## F-decorated O vacancy near the interface of amorphous HfO2 on amorphous InGaZn4O7, 5.4 Å deep in a-HfO2, measured from interface 1
r²SCAN results
remark: one site in one model; the defect moves or rebonds away from this site; a lower structure may be missing; not checked against measurements
binding energy with respect to atomic F (positive = exothermic binding) at EF = EV of amorphous InGaZn4O7: 2.74 eV
Eb(F) at EF = midgap of a-InGaZn4O7 (vs. free F atom, Eb > 0 means bound): 3.40 eV
binding energy with respect to atomic F (positive = exothermic binding) at EF = EC of amorphous InGaZn4O7: 4.06 eV

## F-decorated O vacancy near the interface of amorphous Al2O3 on amorphous InGaZnO4, 1.6 Å deep in a-InGaZnO4, measured from interface 2
HISS results
remark: one site in one model; includes a wider rearrangement of the stack; a lower structure may be missing; not checked against measurements
binding energy with respect to atomic F (positive = exothermic binding) at EF = EV of amorphous InGaZnO4: 1.90 eV
Eb(F) at EF = midgap of a-InGaZnO4 (vs. free F atom, Eb > 0 means bound): 3.68 eV

## near-interfacial V_O defect with one F atom added, a-SiO2 on a-InGaZnO4, model #2, 1.2 Å deep in a-InGaZnO4, measured from interface 1
HSE06 results
remark: one site in one model; not checked against measurements
binding energy of F relative to a free F atom (positive if bound), charge state +1 before and after binding: 5.88 eV

## Ga dangling bond (backed by three As) with added F near the interface of Al2O3 on In0.5Ga0.5As(110), 1.1 Å into In0.5Ga0.5As from interface 1 (top (110) face of In0.5Ga0.5As, in contact with Al2O3)
r²SCAN results
remark: one site in one model; the site was built around H, so may be tight; a lower structure may be missing; the passivant also bonds to other atoms; not checked against measurements
binding energy of F relative to a free F atom (positive if bound), charge state 0 before and after binding: 6.05 eV
energy gain upon attaching an isolated fluorine atom with the electron chemical potential at the VBM of In0.5Ga0.5As: 5.32 eV
binding energy relative to an isolated F atom with the Fermi level at midgap of In0.5Ga0.5As (positive = bound): 5.42 eV
binding energy relative to an isolated F atom with the Fermi level at the conduction band minimum of In0.5Ga0.5As (positive = bound): 5.51 eV

## F-decorated O vacancy near the interface of amorphous Al2O3 on amorphous In3GaZn2O8, 0.4 Å deep in a-Al2O3, measured from interface 2
HSE06 results
remark: one site in one model; includes a wider rearrangement of the stack; not checked against measurements
binding energy of F relative to a free F atom (positive if bound), charge state +1 before and after binding: 6.34 eV